Computed values

| crystal | space group | case | theory | remark | result |
|---|---|---|---|---|---|
| In2SbAsSe3Te3 | - | 2D slab | DFT (r2SCAN) | doubtful | E_vac − E_VBM 5.54 eV |
| L10 AuCu | P4/mmm | +2% biaxial strain in the (001) plane | DFT-PBE | - | frequency of the lowest Γ-point optical mode (negative values denote imaginary frequencies) 149.5 1/cm |
| Nb2PbBaO6 | #123 | cell parameters taken from BaPbTi2O6 | DFT (r2SCAN) | doubtful | density of states N(E) averaged over approximately E_F ± 0.2 eV 0.261 states/eV per atom |
| PbIr | #191 | - | DFT-PBEsol | - | E_f 0.32 eV atom⁻¹ |
| Ti2HfPb3O9 | #25 | - | DFT-PBEsol | - | E_f -2.44 eV atom⁻¹ |
| Ge2ZrSiO6 | #123 | - | DFT-PBEsol | - | m_e* 0.22 m_e |
| TiWO5 | Amm2 | -2.4% biaxial strain in the (001) plane | PET-OMAD-S (machine-learned potential) | - | mean atomic volume 12.6 A^3/atom |
| WNb | #65 | under uniaxial strain of +1.5% in the [010] direction | optB88-vdW | - | mean atomic volume 17.1 A^3/atom |
| Li2PtGa | F-43m | - | DFT-PBEsol | without LO-TO splitting | highest optical phonon frequency at Γ 434 1/cm |
| HgPbSe2 | #115 | - | DFT (r2SCAN) | - | calculated minimum vertical band gap 1.002 eV |
| Zn2CdMgS4 | #156 | (0001)-plane biaxial strain: -1.5% | DFT (r2SCAN) | - | unit-cell edge length a 3.877 Å; length of lattice vector c 13.10 Å; calculated density 3.852 g/cm³; average nearest-neighbour interatomic distance 2.364 Å; minimum first-shell coordination distance d_min of Mg 2.405 Å; longest Mg–neighbour distance in the first coordination sphere 2.449 Å |
| Na2SnPbI6 | P4/mmm | - | DFT-PBEsol | - | unit-cell edge length a 8.701 Å; length of lattice vector c 6.181 Å; calculated density 4.021 g/cm³; average nearest-neighbour interatomic distance 3.320 Å |